First-principles data

Q: What does ωB97M-V/SMD//B3LYP-D4 give for the aqueous cleavage of the Si-Si bond of SiH2(SiH3)-SiH3 (a cluster model of silicon) by NH2O⁻ (3 further explicit waters, etchant at 1 mol/L, associative path) (remark: this method missed its lab check)?
A: The electronic energy of the reactant complex relative to the separated reactants is -36.5 kJ/mol, the electronic energy of the first transition state relative to the separated reactants (Si-O forms) is -36.7 kJ/mol, the electronic energy of the first intermediate relative to the separated reactants (adduct) is -50.7 kJ/mol, the electronic energy of the second transition state relative to the separated reactants (Si-Si breaks) is -11.7 kJ/mol, the electronic energy of the second intermediate relative to the separated reactants (with the bond broken and a new group on the center) is -14.7 kJ/mol and the electronic energy of the third transition state relative to the separated reactants (H transfer) is 21.6 kJ/mol.

Q: What does transition-state theory on rev-vdW-DF2//r2SCAN+rVV10 give for the reaction Mo(NtBu)2(NMe2)* + H2 → MoH(NtBu)(NHtBu)(NMe2)* on amorphous Si3N4 with 4.3 NH2 and 4.3 NH per nm², carrying the product of N-H* + Mo(NtBu)2(NMe2)2 → N-Mo(NtBu)2(NMe2)* + HNMe2 (10 Pa gas pressure, 2.33 nm² cell) (remark: not checked against measurements; its edge-sharing tetrahedra may be unusually reactive; one patch of a glass that a learned potential made; the product can fall back, so it assumes a further step that takes 1 s; the slab has a lower form; with estimated vibrations)?
A: The log10 of the net rate per site in s⁻¹, ignoring competing reactions (150 °C) is -16.2, the log10 of the net rate per site in s⁻¹, ignoring competing reactions (250 °C) is -15.3, the log10 of the net rate per site in s⁻¹, ignoring competing reactions (350 °C) is -14.8 and the log10 of the net rate per site in s⁻¹, ignoring competing reactions (450 °C) is -14.4.

Q: What does HSE06 on r2SCAN+rVV10 geometries give for polar orthorhombic (Pca21) HfO2 with Te on 12.5% of the cation sites (all stresses relaxed to zero, one SQS model Hf28Te4O64, homogeneous (not domain-wall) switching with polar and spacer layers swapped)?
A: The calculated band gap (at the transition state) is 4.45 eV.

Q: What does DFT (PBEsol) give for the exchange of a solute Si atom with a neighboring Ir vacancy in Ir (iridium) in Fm-3m (2.72 Å hop along (0, 0.5, 0.5) in fractional coordinates) (remark: not checked against measurements)?
A: The energy barrier is 0.27 eV.

Task: estimate the ωB97M-V//ωB97X-D3(BJ) result for the gas-phase reaction HfCp2Cl2 + SiH(OSiH3)3 → HfHCp2Cl + SiCl(OSiH3)3 (second reactant: a molecular model of a hydride; surface modeled: silica) (remark: not checked against measurements; part of the path wasn't followed, so the barrier may be higher).
Answer: transition-state enthalpy at 298 K (relative to the separated reactants, singlet path) 80.1 kJ/mol

Task: estimate the HSE06 hybrid DFT result for a molecule of O2 occupying an interstice in an amorphous oxide of In and Zn in the atomic ratio 1:1 (at a site beside a void where it rests at charge 0 as a triplet O2 molecule, with O bonded to Zn at 2.39 Å, and O bonded to Zn at 2.46 Å) (remark: a learned potential made the glass; not checked against measurements, and a related check on crystals missed; one site in one model; includes a lasting rearrangement of the glass).
Answer: effective correlation energy U 0.36 eV

Task: estimate the RPBE on rescaled r2SCAN geometries result for an isolated [010] wire in vacuum, 0.57 nm in diameter, of PtSi (platinum silicide) in Pnma (wire stoichiometry Pt3Si3, 6 atoms in the 1D unit cell, temperature 300 K, axial current flow) (remark: not checked against measurements; run without spin, though it may be magnetic).
Answer: ballistic conductance (Fermi level shifted by -0.2 eV) 3.28 G₀, ballistic conductance (Fermi level shifted by -0.1 eV) 3.07 G₀, ballistic conductance (Fermi level shifted by +0.1 eV) 2.18 G₀ and ballistic conductance (Fermi level shifted by +0.2 eV) 1.56 G₀

Task: estimate the PBE0-D3(BJ) result for the gas-phase reaction Sr(OEt)2 → SrH(OEt) + MeCHO (remark: not checked against measurements).
Answer: reaction enthalpy at 298 K 226.3 kJ/mol and reaction entropy at 298 K and 1 bar 165 J/(mol K)

Q: What does ωB97M-V//ωB97X-D3(BJ) give for the gas-phase dissociation CCl3Br⁺ (in loosely held pieces) → CCl2Br⁺ + Cl (remark: not checked against measurements)?
A: The dissociation energy at 0 K is 0.87 eV.

Q: What does r2SCAN meta-GGA give for an O atom (bonded to 2 In, 1 Ga and 1 Zn; 3.81 Å from the defect) at interstitial H (charge -1; as H on metal; nearest metals Zn at 1.6 Å, Ga at 1.8 Å, Ga at 2.7 Å, In at 3.1 Å and Ga at 3.3 Å) in glassy InGaZnO4 (remark: such values missed their lab check; a learned potential made the glass; usually not the lowest form at this charge)?
A: The quadrupole coupling C_Q of ¹⁷O is -3.38 MHz and the field-gradient asymmetry η is 0.63.

Task: estimate the rev-vdW-DF2//r2SCAN+rVV10 result for the reaction HfCl2* + F* + SiCl4(g) → HfCl3* + SiFCl3(g) at a top Hf atom (originally bonded to 5 F and 1 O) on amorphous HfO2 with 6.7 F per nm² (1.19 nm² cell) (remark: not checked against measurements; a state may be metastable; one patch of a glass that a learned potential made; the surface is metastable, as it has a lower form).
Answer: reaction energy of the ligand's uptake -0.22 eV

Task: estimate the HSE06 hybrid DFT result for a Cu_{Si} center in Si (silicon) (charge 0, spin 1/2, about Cs symmetry, nucleus: Si with 4 Si at 2.35 to 2.36 Å, 3.86 Å from the atom with the most spin, mean of 2 alike) (remark: not the lowest state that a search found; not HSE06's ground state; may be spin-contaminated; sensitive to the k-mesh; the isotropic part lacks core polarization).
Answer: principal ²⁹Si hyperfine value (smallest in size) -9.33 MHz, principal ²⁹Si hyperfine value (middle in size) -9.83 MHz and principal ²⁹Si hyperfine value (largest in size) -22.6 MHz